First-principles data

- Cu3Ag7 (Amm2): PBEsol (remark: without LO-TO splitting) highest zone-center phonon frequency 208 cm⁻¹